Computed values

1. wurtzite AlN, nearest-neighbor Li_Al–Si_Al pair, C1 geometry, q = 0: RPBE at r2SCAN's lattice defect bond length d_Si-N (shortest) 1.718 Å, interatomic distance d_Li–N from the defect Li, averaged over 3 adjacent N atoms 1.977 Å